DFT results

Crystal; System; Theory; Remark; Result
graphite(0001); one impact of a neutral 66 eV Ar atom, incident along the normal, on a line that passes 0.70 Å from C at the top and 0.72 Å from C at the top, slab at 0 K; r2SCAN molecular dynamics; "the whole top sheet rose, which only so small a cell allows; one trajectory, not a mean"; "kinetic energy of the remaining atoms at the end of the simulation (701 fs) 24.51 eV; potential energy change at the end of the simulation (701 fs) 21.36 eV; final energy loss to the surrounding solid through damping after 701 fs 21.07 eV"
clean W(100); one impact of a neutral 25 eV He atom, incident along the normal, on a line that passes 1.19 Å from W at the top and 1.11 Å from W 1.5 Å below the top, slab at 0 K; r2SCAN molecular dynamics; one trajectory, not a mean; "kinetic energy of the remaining atoms at the end of the simulation (100 fs) 0.82 eV; potential energy change at the end of the simulation (100 fs) 0.96 eV; final energy loss to the surrounding solid through damping after 100 fs 0.04 eV"